First-principles data

Calculations on triisobutylaluminium adsorbed on a full inhibitor layer of butanethiol (bound by BuSH → C4H9S* + ½ H2; 5.9 per nm²), less one molecule per cell, on bare Mo(110) (1.54 nm² cell) with rev-vdW-DF2//r2SCAN+rVV10 (remark: not checked against measurements) yield a ΔE_ads for the molecularly adsorbed state (negative = stable) of -0.64 eV.
Calculations on the reaction O-[C5H10F3Si]* + Ru(EtCp)2 → O-Ru(EtCp)* + [C5H10F3Si]EtCp (Ru(EtCp)2 = bis(ethylcyclopentadienyl)ruthenium) at a full inhibitor layer of (dimethylamino)dimethyl(3,3,3-trifluoropropyl)silane (bound by SiMe2(C2H4CF3)(NMe2) + H* → SiC5H10F3* + C2H7N; 2.1 per nm²) on a-SiO2 with an OH site density of 4.1 sites/nm² (1.45 nm² slab cell, gas phase at 10 Pa) with transition-state theory on r2SCAN+rVV10 (remark: not checked against measurements; a higher saddle may lie on the way; one patch of a glass that a learned potential made; the slab has a lower form; with estimated vibrations) yield a log10 of the prefactor of the reaction from the adsorbed state in s⁻¹ at 250 °C of 11.1 and a common logarithm of the forward reaction rate coefficient (per second, from the adsorbed state) at 250 °C of -23.6.
Calculations on the reaction Ru(acac)2(CO)2 → Ru(acac)2(CO)* + CO* (Ru(acac)2(CO)2 = bis(acetylacetonato)dicarbonylruthenium) at a full inhibitor layer of acetylacetone (enol) (bound by Hacac → C5H7O2* + ½ H2; 2.5 per nm²), less one molecule per cell, on bare Ru(0001) (1.57 nm² cell, gas at 10 Pa) with transition-state theory on optB88-vdW//r2SCAN+rVV10 (remark: not checked against measurements; with estimated vibrations) yield an Arrhenius activation energy at 250 °C, relative to the adsorbed state of 0.46 eV, a common logarithm of the forward reaction rate coefficient (per second, from the adsorbed state) at 250 °C of 8.6, a log10 of the reverse rate constant in s⁻¹ at 250 °C of 10.8 and a log10(r_fwd / s⁻¹) per site at 250 °C, reverse reaction neglected of 4.1.
With transition-state theory on rev-vdW-DF2//r2SCAN+rVV10, we obtain for the reaction MoCl5 → MoCl4* + Cl* (opening one of the surface's Si-Si bonds) on H/Si(110) (1 H on each first-layer Si) (1.25 nm² slab cell, gas phase at 10 Pa) (remark: this method missed its lab check on sticking probabilities; a higher saddle may lie on the way; a spin crossing wasn't calculated; other bonds change too; the product can fall back, so it assumes a further step that takes 1 s; with estimated vibrations) a log10 of the net rate per site in s⁻¹ at 150 °C, ignoring competing reactions of -15.4, a log10 of the net rate per site in s⁻¹ at 250 °C, ignoring competing reactions of -15.1, a log10 of the net rate per site in s⁻¹ at 350 °C, ignoring competing reactions of -14.8 and a log10 of the net rate per site in s⁻¹ at 450 °C, ignoring competing reactions of -14.6.
Calculations on the reaction Hf(NMe2)4 → HfC8H24N4(H)* (in which the surface's O-H bond parts, with what it took from the surface in brackets; Hf(NMe2)4 = tetrakis(dimethylamido)hafnium) at a full inhibitor layer of (dimethylamino)dimethyl(3,3,3-trifluoropropyl)silane (bound by SiMe2(C2H4CF3)(NMe2) + H* → SiC5H10F3* + C2H7N; 1.7 per nm²), less one molecule per cell, on a-HfO2 with an OH site density of 6.7 sites/nm² (cell footprint 1.19 nm²) with ωB97M-V//r2SCAN+rVV10 (remark: not checked against measurements; a product has no bond to the surface, and might desorb; one patch of a glass that a learned potential made) yield an E(adsorbed products) − E(separated reactants) of -1.26 eV.
With transition-state theory on rev-vdW-DF2//r2SCAN+rVV10, we obtain for tetrakis(dimethylamido)hafnium adsorbed on a full inhibitor layer of pinacolborane (bound by HBpin + H* → BC6H12O2* + H2; 1.7 per nm²), less one molecule per cell, on amorphous Si3N4 with 4.3 NH2 and 4.3 NH per nm² (1.16 nm² cell, gas at 10 Pa) (remark: not checked against measurements; crowded by its periodic images; one patch of a glass that a learned potential made; the slab has a lower form; with estimated vibrations) a log10(equilibrium coverage) of the molecularly adsorbed species at 250 °C, as a fraction of sites and with reactions neglected of -11.8.
Calculations on the reaction [C4H9S]* + Ru(acac)2(CO)2 → [C4H9S]Ru(acac)2(CO)* + CO (Ru(acac)2(CO)2 = bis(acetylacetonato)dicarbonylruthenium) at a full inhibitor layer of butanethiol (bound by BuSH → C4H9S* + ½ H2; 5.6 per nm²), less one molecule per cell, on TiN (100), bare (1.78 nm² slab cell, gas phase at 10 Pa) with transition-state theory on rev-vdW-DF2//r2SCAN+rVV10 (remark: not checked against measurements; a higher saddle may lie on the way; a structure isn't fully relaxed; from a constrained structure, not a true saddle; the products lie above the transition state; the reference layer relaxed to a lower form; with estimated vibrations) yield a decadic logarithm of the reaction probability per incident molecule at 250 °C of -39.3.
With transition-state theory on optB88-vdW//r2SCAN+rVV10, we obtain for the reaction O-H* + MoCl5 → O-MoCl4* + HCl on Si0.5Ge0.5(100) with Si-OH and Ge-H on every dimer, zigzagging between the two sides of the row (1.22 nm² slab cell, gas phase at 10 Pa) (remark: r2SCAN+rVV10 missed its lab check on sticking probabilities; one random arrangement of the alloy) an Arrhenius activation energy at 250 °C, relative to the adsorbed state of 0.57 eV, a common logarithm of the forward reaction rate coefficient (per second, from the adsorbed state) at 250 °C of 6.8, a log10 of the reverse rate constant in s⁻¹ at 250 °C of 9.8 and a decadic logarithm of the reaction probability per incident molecule at 250 °C of 0.0.
With transition-state theory on ωB97M-V//r2SCAN+rVV10, we obtain for the reaction [C4H9O3P]H* + MoO2Cl2 → [C4H9O3P]MoO2Cl* + HCl at a full inhibitor layer of butylphosphonic acid (bound by BuPO3H2 + OH* → PC4H10O3* + H2O; 1.4 per nm²) on OH-terminated a-WO3 (4.1 OH/nm²) as a model for tungsten native oxide (1.46 nm² slab cell, gas phase at 10 Pa) (remark: not checked against measurements; one patch of a glass that a learned potential made; with estimated vibrations) a common logarithm of the forward reaction rate coefficient (per second, from the adsorbed state) at 400 °C of 9.2.
With rev-vdW-DF2//r2SCAN+rVV10, we obtain for the reaction HfCp2Cl2 → Hf(C5H5)2Cl* + Cl* (HfCp2Cl2 = dichlorobis(cyclopentadienyl)hafnium) at a full inhibitor layer of aniline (bound by aniline → C6H6N* + ½ H2; 2.7 per nm²) on bare W(110) (1.48 nm² cell) (remark: not checked against measurements; the top may be a constrained point on the way into the layer) an ETS relative to the separated reactants of -0.54 eV.
With transition-state theory on optB88-vdW//r2SCAN+rVV10, we obtain for HfCl4 adsorbed on a full inhibitor layer of FC6H4NH2 (bound by FC6H4NH2 → C6H5NF* + ½ H2; 5.4 per nm²), less one molecule per cell, on bare Cu(111) (1.48 nm² cell, gas at 10 Pa) (remark: not checked against measurements; with estimated vibrations) a log10(equilibrium coverage) of the molecularly adsorbed species at 250 °C, as a fraction of sites and with reactions neglected of -8.1.
With rev-vdW-DF2//r2SCAN+rVV10, we obtain for H2 adsorbed on wurtzite CoO(0001) with 5.7 bridging OH per nm² (a model of cobalt's native oxide), carrying the product of Ru(EtCp)2 → C14H17Ru* + H* (by C-H scission, and then H2O leaves to the gas, taking the surface's OH with it) (1.40 nm² cell) (remark: not checked against measurements; the precursor's own reaction is doubtful; this method nearly closes the oxide's gap) a ΔE_ads for the molecularly adsorbed state (negative = stable) of -0.10 eV.